DFT (PBEsol) predicts that MnPt2Sn (#225) has a lowest optical phonon at the zone centre (negative if imaginary) of 64.29 cm⁻¹.